Computed values

Within LAK on r2SCAN geometries, the nearest metal to an H on metal at an O vacancy holding one H (charge +1) in amorphous multicomponent oxide with In, Ga and Zn cations in a mole ratio of 2:1:3 (remark: such values missed their lab check, which had only other elements; a learned potential made the glass; some sites include a lasting rearrangement of the glass) is found to have a size of the quadrupole coupling C_Q of ¹¹⁵In (mean over 7 sites where that is In) of 220 MHz, a size of the quadrupole coupling C_Q of ¹¹⁵In (lowest of 7 sites where that is In) of 102 MHz, a size of the quadrupole coupling C_Q of ¹¹⁵In (highest of 7 sites where that is In) of 414 MHz, a scatter (1σ) of the size of the quadrupole coupling C_Q of ¹¹⁵In (over 7 sites where that is In) of 100 MHz, a size of the quadrupole coupling C_Q of ¹¹⁵In (mean over the 4 sites where it's bonded to 4 O and 1 H) of 279 MHz and a size of the quadrupole coupling C_Q of ¹¹⁵In (mean over the 3 sites where it's bonded to 5 O and 1 H) of 140 MHz.

A metal with a share of the trapped electrons at an O vacancy holding one H (charge -1; with two electrons trapped on metals) in amorphous InGaZnO4 of low density (5.53 g/cm³) was studied in DFT-r2SCAN (remark: such values missed their lab check, which had only other elements; a learned potential made the glass; some sites may ionize in a larger cell; some sites aren't minima in HSE06; some sites include a lasting rearrangement of the glass; most sites are probably less stable than at charge +1), where its size of the quadrupole coupling C_Q of ¹¹⁵In (mean over the 3 sites where it's bonded to 4 O and 1 H) equals 265 MHz.

A metal with a share of the trapped electrons at an O vacancy holding one H (charge -1; with two electrons trapped on metals) in amorphous In-Ga-Zn oxide (In:Ga:Zn = 1:1:2) was studied in HSE06 on r2SCAN geometries (remark: such values missed their lab check, which had only other elements; a learned potential made the glass; some sites may ionize in a larger cell; some sites include a lasting rearrangement of the glass; most sites are probably less stable than at charge +1), where its size of the quadrupole coupling C_Q of ¹¹⁵In (mean over 23 sites where that is In) equals 314 MHz, its size of the quadrupole coupling C_Q of ¹¹⁵In (lowest of 23 sites where that is In) equals 146 MHz, its size of the quadrupole coupling C_Q of ¹¹⁵In (highest of 23 sites where that is In) equals 487 MHz, its scatter (1σ) of the size of the quadrupole coupling C_Q of ¹¹⁵In (over 23 sites where that is In) equals 102 MHz, its size of the quadrupole coupling C_Q of ¹¹⁵In (mean over the 7 sites where it's bonded to 3 O) equals 385 MHz and its size of the quadrupole coupling C_Q of ¹¹⁵In (mean over the 12 sites where it's bonded to 4 O) equals 313 MHz.

Within LAK on r2SCAN geometries, a metal with a share of the trapped electrons at interstitial H (charge -1; with two electrons trapped on metals) in amorphous In-Ga-Zn oxide (In:Ga:Zn = 3:1:2) (remark: such values missed their lab check, which had only other elements; a learned potential made the glass; most sites may ionize in a larger cell; some sites aren't minima in HSE06; most sites include a lasting rearrangement of the glass; most sites are probably less stable than at charge +1) is found to have a size of the quadrupole coupling C_Q of ¹¹⁵In (mean over the 8 sites where it's bonded to 5 O) of 204 MHz.

Within LAK on r2SCAN geometries, the nearest metal to an H on metal at an O vacancy holding one H (charge +1) in amorphous indium gallium oxide with an atomic In:Ga ratio of 2:1 (remark: such values missed their lab check, which had only other elements; a learned potential made the glass; some sites include a lasting rearrangement of the glass) is found to have a size of the quadrupole coupling C_Q of ¹¹⁵In (mean over 10 sites where that is In) of 164 MHz, a size of the quadrupole coupling C_Q of ¹¹⁵In (lowest of 10 sites where that is In) of 73 MHz, a size of the quadrupole coupling C_Q of ¹¹⁵In (highest of 10 sites where that is In) of 287 MHz, a scatter (1σ) of the size of the quadrupole coupling C_Q of ¹¹⁵In (over 10 sites where that is In) of 80 MHz, a size of the quadrupole coupling C_Q of ¹¹⁵In (mean over the 3 sites where it's bonded to 4 O and 1 H) of 245 MHz and a size of the quadrupole coupling C_Q of ¹¹⁵In (mean over the 5 sites where it's bonded to 5 O and 1 H) of 105 MHz.

Within HSE06 on r2SCAN geometries, the metal atom (of those within 4 Å) whose 1s level changes most at an O vacancy (charge +2) in In2O3 in the amorphous phase (remark: such values missed their lab check, which had only other elements; a learned potential made the glass; some sites aren't minima in HSE06; some sites include a lasting rearrangement of the glass) is found to have a size of the quadrupole coupling C_Q of ¹¹⁵In (mean over 29 sites where that is In) of 273 MHz, a size of the quadrupole coupling C_Q of ¹¹⁵In (lowest of 29 sites where that is In) of 113 MHz, a size of the quadrupole coupling C_Q of ¹¹⁵In (highest of 29 sites where that is In) of 405 MHz, a scatter (1σ) of the size of the quadrupole coupling C_Q of ¹¹⁵In (over 29 sites where that is In) of 78 MHz, a size of the quadrupole coupling C_Q of ¹¹⁵In (mean over the 6 sites where it's bonded to 4 O) of 290 MHz and a size of the quadrupole coupling C_Q of ¹¹⁵In (mean over the 21 sites where it's bonded to 5 O) of 280 MHz.

A metal with a share of the trapped electrons at interstitial H (charge -1; with two electrons trapped on metals) in amorphous indium gallium oxide with an atomic In:Ga ratio of 1:5 was studied in LAK on r2SCAN geometries (remark: such values missed their lab check, which had only other elements; a learned potential made the glass; some sites may ionize in a larger cell; most sites include a lasting rearrangement of the glass; most sites are probably less stable than at charge +1), where its size of the quadrupole coupling C_Q of ¹¹⁵In (mean over the 4 sites where it's bonded to 5 O) equals 279 MHz.

Within LAK on r2SCAN geometries, the nearest metal to an H on metal at an O vacancy holding one H (charge +1) in amorphous indium zinc oxide with an atomic In:Zn ratio of 5:1 (remark: such values missed their lab check, which had only other elements; a learned potential made the glass; some sites include a lasting rearrangement of the glass) is found to have a size of the quadrupole coupling C_Q of ¹¹⁵In (mean over 14 sites where that is In) of 206 MHz, a size of the quadrupole coupling C_Q of ¹¹⁵In (lowest of 14 sites where that is In) of 136 MHz, a size of the quadrupole coupling C_Q of ¹¹⁵In (highest of 14 sites where that is In) of 364 MHz, a scatter (1σ) of the size of the quadrupole coupling C_Q of ¹¹⁵In (over 14 sites where that is In) of 75 MHz, a size of the quadrupole coupling C_Q of ¹¹⁵In (mean over the 7 sites where it's bonded to 4 O and 1 H) of 221 MHz and a size of the quadrupole coupling C_Q of ¹¹⁵In (mean over the 6 sites where it's bonded to 5 O and 1 H) of 162 MHz.